First-principles data

orthorhombic antipolar ZrO2 (space group No. 61, Pbca) containing aluminum on 6.25% of its cation sites and charge-balancing oxygen vacancies on 1.56% of its O sites, on a (111) polar-phase template at +2% epitaxial strain, in its own energetically favored orientation, one Zr30Al2O63 quasirandom configuration by PBEsol (remark: not checked against measurements) → shortest pseudocubic lattice parameter 5.077 Å, intermediate axis length of the pseudocubic unit cell 5.095 Å, longest pseudocubic lattice parameter 5.268 Å
•Si≡C_3 centre near the polar-face 4H-SiC/SiO2 interface, 0.8 Å into the 4H-SiC from interface 1, the Si face, (0001), of 4H-SiC against SiO2, total charge 0, reaction: Si• + H2 → Si-H + H by RPBE + transition-state theory with a kT/h prefactor (remark: one path at one site in one model; the released atom ends up bonded, not free; the same calculation in HSE06 missed its lab check) → log10 kf (kf in s⁻¹, ZPE-corrected) at 125 °C 2.7, log10 kf (kf in s⁻¹, ZPE-corrected) at 400 °C 7.1, log10 k_−1 (k_−1 in s⁻¹, reverse step, ZPE-corrected) at 125 °C -6.0, log10 k_−1 (k_−1 in s⁻¹, reverse step, ZPE-corrected) at 400 °C 2.0